First-principles data

Crystal, Case, Functional, Remark, C_Q(⁷¹Ga) [MHz]
low-density amorphous structure of InGaZnO4 at 4.75 grams per cubic centimetre, "Ga atom (bonded to 4 O; 3.86 Å from the defect) at an O vacancy (charge +2; the missing O was bonded to 2 In and 1 Zn; nearest metals Zn at 2.4 Å, Zn at 2.8 Å, In at 2.9 Å, Ga at 3.9 Å and Zn at 4.0 Å)", HSE06 on r2SCAN geometries, such values missed their lab check; a learned potential made the glass; includes a lasting rearrangement of the glass, 23.9